DD-PBE0 on HSE06 geometries predicts that Al on Si's site next to interstitial Fe in diamond cubic Si (Fd-3m) (charge 0, spin 3/2, about Cs symmetry, nucleus: Fe with 9 Si at 2.45 to 2.80 Å and 1 Al at 2.46 Å, part of the defect and with the most spin) (remark: transition-metal guests' couplings missed their lab check; the orbital term is left out, and may be large) has an isotropic ⁵⁷Fe hyperfine coupling a of -13.0 MHz and an axial ⁵⁷Fe hyperfine coupling b (A∥ = a + 2b) of 2.24 MHz.